Calculations on a Ga atom (bonded to 4 O at 1.83 to 1.87 Å) in amorphous In-Ga-Zn oxide (In:Ga:Zn = 2:2:1) (defect-free, quenched sample 6) with r2SCAN (remark: such values missed their lab check; a learned potential made the glass) yield a ⁷¹Ga QCC (C_Q) of 14.8 MHz and an asymmetry η_Q of the quadrupole coupling tensor of 0.35.
With LAK on r²SCAN geometries, we obtain for a Ga atom (bonded to 4 O at 1.82 to 1.87 Å) (the lower in coupling of 2 such) in InGaZnO₄ in a low-density amorphous state at 5.53 g/cm³ (defect-free, quenched sample 8) (remark: such values missed their lab check; a learned potential made the glass) a ⁷¹Ga QCC (C_Q) of -10.3 MHz.
With HSE06 on r²SCAN geometries, we obtain for a Ga atom (bonded to 4 O at 1.83 to 1.92 Å) in amorphous multicomponent oxide with In, Ga and Zn cations in a mole ratio of 2:1:2 (defect-free, quenched sample 3) (remark: such values missed their lab check; a learned potential made the glass; the sign means little, as η is near 1) a ⁷¹Ga QCC (C_Q) of 16.3 MHz.
Calculations on a Ga atom (bonded to 4 O at 1.82 to 1.99 Å) in amorphous multicomponent oxide with In, Ga and Zn cations in a mole ratio of 1:3:2 (defect-free, quenched sample 5) with HSE06 on r²SCAN geometries (remark: such values missed their lab check; a learned potential made the glass) yield a ⁷¹Ga QCC (C_Q) of 26.3 MHz.
With r2SCAN, we obtain for a Ga atom (bonded to 5 O at 1.87 to 2.02 Å) in amorphous Ga₂O₃ (a-Ga₂O₃) (defect-free, quenched sample 3) (remark: such values missed their lab check; a learned potential made the glass) a ⁷¹Ga QCC (C_Q) of 6.2 MHz and an asymmetry η_Q of the quadrupole coupling tensor of 0.64.
With r2SCAN, we obtain for a Ga atom (neighbours O at 1.80, 1.85 and 1.86 Å; H at 1.58 Å; nearest metal Zn at 2.98 Å; 1.58 Å from the defect) at an O vacancy holding one H (charge -1; as H on metal; the missing O was bonded to 3 Ga; nearest metals Ga at 1.4 Å, Zn at 2.0 Å, Ga at 2.3 Å, Zn at 3.0 Å and Ga at 3.2 Å) in amorphous multicomponent oxide with In, Ga and Zn cations in a mole ratio of 1:2:1 (remark: such values missed their lab check; a learned potential made the glass; metals trap two of the electrons, and in HSE06 such forms are almost never as stable as charge +1) a ⁷¹Ga QCC (C_Q) of 9.6 MHz and an asymmetry η_Q of the quadrupole coupling tensor of 0.74.
Calculations on a Ga atom (bonded to 4 O; 3.11 Å from the defect) at interstitial H (charge -1; as H on metal; nearest metals In at 1.8 Å, In at 2.0 Å, Ga at 2.8 Å, In at 3.0 Å and Ga at 3.1 Å) in amorphous oxide of In and Ga in the atomic ratio 3:1 with r2SCAN (remark: such values missed their lab check; a learned potential made the glass; usually not the lowest form at this charge) yield a ⁷¹Ga QCC (C_Q) of 17.1 MHz and an asymmetry η_Q of the quadrupole coupling tensor of 0.79.
With r2SCAN, we obtain for a Ga atom (bonded to 5 O; to 4 O without the defect; 3.21 Å from the defect) at interstitial H (charge -1; as H on metal; nearest metals Ga at 1.5 Å, In at 1.9 Å, In at 3.1 Å, Ga at 3.2 Å and Ga at 3.2 Å) in amorphous oxide of In and Ga in the atomic ratio 1:1 (remark: such values missed their lab check; a learned potential made the glass; usually not the lowest form at this charge; the sign means little, as η is near 1) a ⁷¹Ga QCC (C_Q) of 15.0 MHz and an asymmetry η_Q of the quadrupole coupling tensor of 0.94.
With HSE06 on r²SCAN geometries, we obtain for a Ga atom (bonded to 4 O at 1.82 to 1.85 Å) in amorphous oxide of In and Ga in the atomic ratio 1:2 (defect-free, quenched sample 2) (remark: such values missed their lab check; a learned potential made the glass) a ⁷¹Ga QCC (C_Q) of -12.0 MHz.
Calculations on a Ga atom (with a share of the trapped electrons; neighbours O at 1.89, 1.89 and 1.98 Å; nearest metal Zn at 2.38 Å; 2.68 Å from the defect) at interstitial H (charge -1; as a hydroxyl; nearest metals Ga at 2.3 Å, Zn at 2.4 Å, Ga at 2.7 Å, Ga at 2.8 Å and Zn at 2.9 Å) in amorphous Ga-Zn oxide (Ga:Zn = 1:2) with r2SCAN (remark: such values missed their lab check; a learned potential made the glass; metals trap two of the electrons, and in HSE06 such forms are almost never as stable as charge +1) yield a ⁷¹Ga QCC (C_Q) of -20.3 MHz and an asymmetry η_Q of the quadrupole coupling tensor of 0.77.
With r2SCAN, we obtain for a Ga atom (bonded to 4 O; 3.07 Å from the defect) at interstitial H (charge -1; as a hydroxyl; nearest metals Zn at 2.5 Å, Zn at 2.5 Å, In at 2.6 Å, In at 2.9 Å and In at 3.0 Å) in amorphous In-Ga-Zn oxide (In:Ga:Zn = 4:2:3) (remark: such values missed their lab check; a learned potential made the glass; it may ionize in a larger cell; metals trap two of the electrons, and in HSE06 such forms are almost never as stable as charge +1) a ⁷¹Ga QCC (C_Q) of 14.4 MHz and an asymmetry η_Q of the quadrupole coupling tensor of 0.75.
Calculations on a Ga atom (bonded to 5 O; 2.47 Å from the defect) at an O vacancy holding two H (charge +2; as one H on metal and a hydroxyl; the missing O was bonded to 3 In and 1 Zn; nearest metals In at 1.9 Å, In at 2.3 Å, Zn at 2.6 Å, In at 2.8 Å and In at 3.4 Å) in amorphous multicomponent oxide with In, Ga and Zn cations in a mole ratio of 10:1:1 with HSE06 on r²SCAN geometries (remark: such values missed their lab check; a learned potential made the glass) yield a ⁷¹Ga QCC (C_Q) of -14.7 MHz.